Calculated properties

formula	space group	system	theory	remark	result
GaSc2N3 (gallium scandium nitride)	No. 164	-	PBE	-	formation energy -1.27 eV/atom
Hg2SSe	No. 115	-	PBE	-	average volume per atom 28.9 A^3/atom
Pb2CSn	No. 115	-	LDA	-	average volume per atom 24.9 A^3/atom
Sb2SeTe2	-	two-dimensional crystal, 180°-twisted bilayer, Se-on-Te stacking	HSE06	-	calculated E_g^dir 0.665 eV
BiSbTe3	-	sheet, two layers, parallel, Te over Te	PET-OMAD-S+D3(BJ) (machine-learned potential)	-	interlayer binding energy of the bilayer 0.387 J/m^2
WSeTe	-	two-dimensional crystal	rev-vdW-DF2	-	calculated bandgap energy 1.41 eV
WSSe	-	two-dimensional crystal, bilayer, parallel stacking, S over W	r²SCAN+D3(BJ)+SOC	doubtful	E_vac − E_CBM 3.42 eV
InSe	-	sheet, two layers, turned 180°, Se over In	PBE+D3(BJ)	-	interlayer binding energy of the bilayer 0.294 J/m^2
Sc2V2AlGaAs2	No. 4	m/n superlattice, m = 2, n = 2	LDA	-	average DOS within approximately ±0.4 eV of the Fermi level 0.658 states/eV per atom
Bi2SeTe2	-	two-dimensional crystal	PBE+D3(BJ)	-	unit-cell parameter a 4.262 angstrom; mean nearest-neighbour distance 3.047 angstrom; height difference Δz between the highest and lowest atoms 7.271 angstrom
YNbO4 (yttrium niobium oxide)	No. 13	-	MACE-MPA-0 (machine-learned potential)	-	Θ_D (elastic) 476.7 K
HfSSe	P63mc	-	PBE+D3(BJ)	-	average volume per atom 22.7 A^3/atom